Crystal & Space group & System & Functional & Remark & Result \\
\hline
tetragonal rutile SnO$_{2}$ & - & shear strain of +1.5% between the [001] and [110] directions & PET-OMAD-S (machine-learned potential) & - & energy relative to the unstrained cell 0.739 meV/atom; shear stress 1.302 GPa \\
HfFe$_{5}$ & F$\bar{4}$3m & under 5 GPa & DFT-HSE06 & - & net moment 2.04 μB/atom \\
ordered ZnS$_{0.25}$Te$_{0.75}$ & Pmm2 & - & DFT-PBEsol & - & highest zone-centre vibration of the computed cell 287.1 cm⁻¹ \\
KAuSe$_{2}$O$_{8}$ & P$\bar{1}$ & - & DFT-PBEsol & doubtful & mean electron mass 4.39 m_e \\